r2SCAN predicts that ZnCo4S8 in F-43m, cubic has a formation enthalpy of -0.48 eV atom⁻¹. r2SCAN gives Fr2Tl3F5 in C2/m a formation enthalpy of -2.19 eV atom⁻¹. r2SCAN predicts that K3NaPt2O6 in C2/m has a formation enthalpy of -1.24 eV atom⁻¹. r2SCAN predicts that MgVGe in P4/nmm, tetragonal has a formation enthalpy of -0.32 eV atom⁻¹.